{"formula": "W₂SeO₅", "sg": "I4/mmm, no. 139", "xc": "HSE06", "remark": "doubtful: the cell and its end members may not have kept one structure", "energy of mixing ΔE_mix (reference states: WO₃ and WSe₃, both in space group Pm3̄m) [meV atom⁻¹]": 180.1}